Calculated properties

We ran HSEsol on GaIn3PSb3 in R3m, #160 and found that its near-Fermi-level density of states (DOS, window half-width ≈ 0.2 eV) is 0.021 states/eV per atom.
We ran optB88-vdW on Al5PtTi2 in Cmmm, #65 and found that its near-Fermi-level density of states (DOS, window half-width ≈ 0.2 eV) is 0.399 states/eV per atom.